bond-breaking step SiH(CH3)3* → Si(CH3)3* + H* on silicon-precovered molybdenum (110), 10.7 Si nm⁻², simulation cell of 1.12 nm² in the surface plane
functional: RPBE//rev-vdW-DF2
remark: the reactant is unbound in this method, so this means little
activation energy from the adsorbed reactant: 0.29 eV

reaction Ir(EtCp)(cod)* → Ir(cod)* + (EtCp)* on Ir(111) precovered with 3.7 CO per nm², 1.61 nm² cell, cod: 1,5-cyclooctadiene
functional: optB88-vdW//rev-vdW-DF2
remark: the same calculation in rev-vdW-DF2 missed its lab check on clean surfaces' barriers; the barrier may be too high, as the path starts above the reactants' lowest state; DFT didn't follow the whole path
activation energy from the adsorbed reactant: 1.18 eV

the reaction SiICH2CHCH2* → SiCH2CHCH2* + I* on Ni/Si-terminated NiSi(010) (axes b < a < c)
functional: optB88-vdW//rev-vdW-DF2
remark: the same calculation in rev-vdW-DF2 missed its lab check
activation energy from the adsorbed reactant: 0.13 eV

Hf(NH)I3* dissociation to Hf(NH)I2* + I* on the HfN(100) surface exposing both Hf and N
functional: rev-vdW-DF2
remark: this method missed its lab check
activation energy from the adsorbed reactant: 0.63 eV